compound & symmetry & case & method & calculated smallest direct gap [eV] & hole mass (harmonic mean over directions) [m_e] \\
\hline
Co2BiAsS2 & P21 & on the lattice of Ir2BiAsS2 & hybrid DFT (HSE06) & 1.476 & 0.380 \\